DFT results

| Compound | Case | Method | Remark | Arrhenius Ea for molecular desorption at 250 °C [eV] | log10[k_des,mol (s⁻¹)] at 150 °C | log10[k_des,mol (s⁻¹)] at 250 °C |
|---|---|---|---|---|---|---|
| amorphous HfO2 surface with an OH density of 6.7 nm⁻² | tetrakis(dimethylamido)hafnium adsorbed on a full inhibitor layer of (3-aminopropyl)triethoxysilane (bound by APTES + H* → SiC7H18NO2* + C2H6O; 1.7 per nm²), 1.19 nm² cell | transition-state theory on rev-vdW-DF2//r²SCAN+rVV10 | not checked against measurements; one patch of a glass that a learned potential made; with estimated vibrations | 0.68 | 11.0 | 12.6 |